Calculated properties

Within PBEsol, YLuO3 (P3m1) is found to have a static dielectric constant of 19.0.

ordered Mg0.5Zn0.5Se (P3m1) was studied in LDA, where its static dielectric constant equals 8.6.